{"formula": "AgAuCaSr", "sg": "F4̄3m", "xc": "MACE-MPA-0 (machine-learned potential)", "formation energy from the elements [eV atom⁻¹]": -0.52}
{"formula": "La₄SrSe₅", "sg": "I4/mmm", "xc": "PET-OMat-S (machine-learned potential)", "formation energy from the elements [eV atom⁻¹]": -1.99}